RPBE gives a (111)-oriented As2 Ni3 P2 Pr2 surface (P-4m2, no. 115) a ΔE<sub>ads</sub>(CH<sub>3</sub>) at the RPBE level of 0.84 eV, a carbon adsorption energy calculated with the RPBE functional of 3.12 eV and an E<sub>ads</sub>(C) − E<sub>ads</sub>(CH<sub>3</sub>) (RPBE) of 2.28 eV.

RPBE gives the (0 0 1) face of Co2PrB2 (I4/mmm, tetragonal) a ΔE<sub>ads</sub>(CH<sub>3</sub>) at the RPBE level of 0.52 eV and an E<sub>ads</sub>(C) − E<sub>ads</sub>(CH<sub>3</sub>) (RPBE) of 1.98 eV.

RPBE predicts that the (001) facet of Zr-Co-Sn-Bi compound Zr<sub>3</sub>Co<sub>3</sub>SnBi<sub>2</sub> (I-4m2, no. 119) has a ΔE<sub>ads</sub>(CH<sub>3</sub>) at the RPBE level of 0.44 eV.

RPBE predicts that the (0 0 1) face of InCo2Pr (Pmma, orthorhombic) has a ΔE<sub>ads</sub>(CH<sub>3</sub>) at the RPBE level of 0.93 eV.

RPBE predicts that the (001) facet of gadolinium cobalt germanide GdCo<sub>2</sub>Ge<sub>2</sub> (I4/mmm, no. 139) has a ΔE<sub>ads</sub>(CH<sub>3</sub>) at the RPBE level of 0.68 eV, a carbon adsorption energy calculated with the RPBE functional of 3.02 eV and an E<sub>ads</sub>(C) − E<sub>ads</sub>(CH<sub>3</sub>) (RPBE) of 2.34 eV.

RPBE predicts that the (10-11) surface of Rh4P3Te5 (R3) has a ΔE<sub>ads</sub>(CH<sub>3</sub>) at the RPBE level of 0.37 eV.

RPBE predicts that the (10-10) facet of rhodium platinum antimonide RhPtSb<sub>2</sub> (P-3m1, no. 164) has a ΔE<sub>ads</sub>(CH<sub>3</sub>) at the RPBE level of 1.07 eV.

RPBE predicts that the (001) surface of SmCo2P2 (I4/mmm) has a ΔE<sub>ads</sub>(CH<sub>3</sub>) at the RPBE level of 0.26 eV, a carbon adsorption energy calculated with the RPBE functional of 3.11 eV and an E<sub>ads</sub>(C) − E<sub>ads</sub>(CH<sub>3</sub>) (RPBE) of 2.85 eV.

RPBE gives the (001) facet of europium iridium arsenide EuIr<sub>2</sub>As<sub>2</sub> (P4/nmm, no. 129) a ΔE<sub>ads</sub>(CH<sub>3</sub>) at the RPBE level of 0.50 eV, a carbon adsorption energy calculated with the RPBE functional of 2.83 eV and an E<sub>ads</sub>(C) − E<sub>ads</sub>(CH<sub>3</sub>) (RPBE) of 2.33 eV.